First-principles data

crystal & theory & remark & adsorption Gibbs free energy ΔG_ads(T, p) at T = 200 °C and p = 10 Pa, harmonic approximation [eV] & adsorption Gibbs free energy ΔG_ads(T, p) at T = 300 °C and p = 10 Pa, harmonic approximation [eV] & adsorption Gibbs free energy ΔG_ads(T, p) at T = 400 °C and p = 10 Pa, harmonic approximation [eV] \\
\hline
CH3Cl* on Mo(110) & optB88-vdW//rev-vdW-DF2 & the same calculation in rev-vdW-DF2 missed its lab check on binding energies & 0.41 & 0.63 & 0.85 \\